{"compound": "Ni3Cu2", "space_group": "R-3m", "method": "r2SCAN", "remark": "the magnetic order is undecided", "largest atomic moment [μB]": 0.80, "magnetisation [T]": 0.00, "size of the spin polarisation at Fermi level [%]": 0.00, "lead of parallel spins over the best other order [meV per magnetic atom]": -2}
{"compound": "MnCo", "space_group": "P4/nmm", "method": "r2SCAN", "largest atomic moment [μB]": 3.47, "magnetisation [T]": 0.00, "size of the spin polarisation at Fermi level [%]": 0.00, "lead of parallel spins over the best other order [meV per magnetic atom]": -124}
{"compound": "La2CoZnB", "space_group": "P4/nmm", "method": "r²SCAN+rVV10", "remark": "the magnetic order is undecided", "largest atomic moment [μB]": 0.13, "magnetisation [T]": 0.02, "size of the spin polarisation at Fermi level [%]": 3}
{"compound": "Ni15Zn12Al2As2", "space_group": "R-3m", "method": "r2SCAN", "remark": "the magnetic order is undecided", "largest atomic moment [μB]": 0.21, "magnetisation [T]": 0.05, "size of the spin polarisation at Fermi level [%]": 8}